DFT results

Compound  Space group  Case  Method  Remark  Result  experimental value
zinc-blende FeN  F-43m  +2.4% biaxial strain in the (001) plane, other dimensions held  PBEsol  -  lowest optical phonon at the zone centre (negative if imaginary) 608.0 cm⁻¹  -
Li2CuP  Fm-3m  -  vdW-DF-cx  -  lowest optical phonon at the zone centre (negative if imaginary) 65.42 cm⁻¹  -
TiTaC2  Pmmn  -  MACE-MPA-0 (machine-learned potential)  -  lowest optical phonon at the zone centre (negative if imaginary) 121.7 cm⁻¹  -
Sc3Ru2  P63/m  -  PBE  -  lowest optical phonon at the zone centre (negative if imaginary) 44.62 cm⁻¹  -
ZrO2  P42/nmc  -1% biaxial strain in the (001) plane  PBEsol  -  lowest optical phonon at the zone centre (negative if imaginary) 136.8 cm⁻¹; mean electronic relative permittivity 5.584; long-wavelength refractive index (mean over directions) 2.363; birefringence (extraordinary less ordinary index) -0.102  ZrO2 (tetragonal, P42/nmc): refractive index 2.05 (film, visible region, approximate); unstrained ZrO2 (baddeleyite, P21/c): size of the birefringence 0.07 (greatest minus least index); unstrained ZrO2 (tetragonal, P42/nmc): electronic permittivity 4.9 (average over directions)
CaF2-type NiSi2  -  uniaxial strain ∥ [111]: +2%, transverse dimensions constant  PBE  -  lowest optical phonon at the zone centre (negative if imaginary) 274.8 cm⁻¹  -
ZrGeO4  Cmmm  -  r²SCAN+D3(BJ)  -  lowest optical phonon at the zone centre (negative if imaginary) 126.4 cm⁻¹  -
cassiterite (SnO2)  -  under biaxial strain of +1.5% in the (001) plane  rigid-ion Morse (force field)  -  lowest optical phonon at the zone centre (negative if imaginary) 168.6 cm⁻¹  -
TiNbMo2  C2/m  under +1.5% shear between [001] and [010]  PBE  -  lowest optical phonon at the zone centre (negative if imaginary) 160.2 cm⁻¹  -
HfZrS2Se2  P-3m1  under biaxial strain of -2% in the (0001) plane  PBE+D3(BJ)  -  lowest optical phonon at the zone centre (negative if imaginary) 27.35 cm⁻¹  -
wurtzite HgSe  P63mc  -  PBEsol  -  lowest optical phonon at the zone centre (negative if imaginary) 20.79 cm⁻¹  -
LiFeN  P63mc  -0.75% [0001] uniaxial strain  MACE-MPA-0 (machine-learned potential)  doubtful: it relaxed to a cell whose proportions differ from the given one's by over 8%  lowest optical phonon at the zone centre (negative if imaginary) 39.61 cm⁻¹  -